Calculated properties

transition-state theory on optB88-vdW//r2SCAN+rVV10 (no better than guessing on published processes) run on bare Ru(0001) vs. a-SiO2 (4.1 OH/nm²), initial uptake of (cyclopentadienyl)tris(dimethylamido)hafnium after the inhibitor butanal (100 Pa; a full layer wherever it stays), partial pressure of the precursor: 10 Pa (remark: r2SCAN+rVV10 missed its lab check on sticking probabilities; first steps on ideal surfaces, not a film's selectivity; one patch of a glass that a learned potential made; the slab has a lower form; this approach missed its lab check on selectivity; uptake on Ru(0001) may be too high) finished: log10(R_Ru(0001)/R_SiO2) for uptake at 150 °C = -11.8, log10(R_Ru(0001)/R_SiO2) for uptake at 250 °C = -11.6, log10(R_Ru(0001)/R_SiO2) for uptake at 350 °C = -11.5